{"formula": "Cd3InSe4", "sg": "I-42m, No. 121", "xc": "r²SCAN", "ρ [g cm⁻³]": 5.30, "energy above the convex hull of competing phases [meV per atom]": 100, "cohesive energy Ec [eV atom⁻¹]": 2.61, "N(EF) [per eV per atom]": 0.34}
{"formula": "chalcopyrite AgAlS2", "sg": "I-42d", "xc": "r²SCAN", "ρ [g cm⁻³]": 3.89, "energy above the convex hull of competing phases [meV per atom]": -79, "cohesive energy Ec [eV atom⁻¹]": 4.01, "experimental value": "density = 3.94 g/cm³ (chalcopyrite)"}
{"formula": "Ti5PS4", "sg": "P-6m2, No. 187", "xc": "PBEsol", "ρ [g cm⁻³]": 4.57, "energy above the convex hull of competing phases [meV per atom]": 38, "N(EF) [per eV per atom]": 0.50}
{"formula": "Bi2Sn2Se5", "sg": "P-3m1, No. 164", "xc": "r²SCAN", "ρ [g cm⁻³]": 6.68, "energy above the convex hull of competing phases [meV per atom]": 20, "cohesive energy Ec [eV atom⁻¹]": 3.06, "experimental value": "Bi2Sn2Se5 (orthorhombic): density = 6.7046 g/cm³ (calculated from X-ray cell)"}
{"formula": "La2NiS", "sg": "Cmcm", "xc": "r²SCAN", "ρ [g cm⁻³]": 6.17, "energy above the convex hull of competing phases [meV per atom]": 48, "cohesive energy Ec [eV atom⁻¹]": 5.17, "N(EF) [per eV per atom]": 0.73}
{"formula": "Fe4NiPt", "sg": "P3m1, No. 156", "xc": "r²SCAN", "ρ [g cm⁻³]": 10.52, "energy above the convex hull of competing phases [meV per atom]": 81, "cohesive energy Ec [eV atom⁻¹]": 4.93, "N(EF) [per eV per atom]": 1.02}
{"formula": "cadmium aluminum oxide", "sg": "Pnma, No. 62", "xc": "r²SCAN", "ρ [g cm⁻³]": 5.82, "energy above the convex hull of competing phases [meV per atom]": 49, "cohesive energy Ec [eV atom⁻¹]": 5.48}
{"formula": "NbTeSe", "sg": "Imm2, No. 44", "xc": "PBEsol", "ρ [g cm⁻³]": 6.42, "energy above the convex hull of competing phases [meV per atom]": 63, "N(EF) [per eV per atom]": 0.82}
{"formula": "thallium(I) hexafluorophosphate", "sg": "C2/c, No. 15", "xc": "r²SCAN+rVV10", "ρ [g cm⁻³]": 5.12, "energy above the convex hull of competing phases [meV per atom]": -141, "cohesive energy Ec [eV atom⁻¹]": 4.11, "experimental value": "TlPF6 (phase not stated): density = 4.6 g/cm³ (298 K)"}
{"formula": "Cu37Ga9Si6", "sg": "P3, No. 143", "xc": "r²SCAN", "ρ [g cm⁻³]": 8.14, "energy above the convex hull of competing phases [meV per atom]": 59, "cohesive energy Ec [eV atom⁻¹]": 3.84, "N(EF) [per eV per atom]": 0.22}
{"formula": "Rb2GeBr6", "sg": "Fm-3m, No. 225", "xc": "r²SCAN+rVV10", "ρ [g cm⁻³]": 4.29, "energy above the convex hull of competing phases [meV per atom]": -4, "cohesive energy Ec [eV atom⁻¹]": 2.88}
{"formula": "antiperovskite Ni3ZnC", "xc": "r²SCAN", "ρ [g cm⁻³]": 8.10, "energy above the convex hull of competing phases [meV per atom]": 108, "cohesive energy Ec [eV atom⁻¹]": 4.65, "N(EF) [per eV per atom]": 0.89}
{"formula": "TiIrBi", "sg": "F-43m, No. 216", "xc": "r²SCAN", "ρ [g cm⁻³]": 12.12, "cohesive energy Ec [eV atom⁻¹]": 5.26}
{"formula": "SrCr2VO6", "sg": "Cmc2_1, No. 36", "xc": "r²SCAN+U", "ρ [g cm⁻³]": 4.28, "energy above the convex hull of competing phases [meV per atom]": 59}
{"formula": "LaNdAl2O6", "sg": "R32", "xc": "r²SCAN", "ρ [g cm⁻³]": 6.68, "energy above the convex hull of competing phases [meV per atom]": 3}
{"formula": "LiCu3Re6Te3S8", "sg": "R-3c, No. 167", "xc": "r²SCAN", "ρ [g cm⁻³]": 6.83, "energy above the convex hull of competing phases [meV per atom]": 35, "cohesive energy Ec [eV atom⁻¹]": 4.72}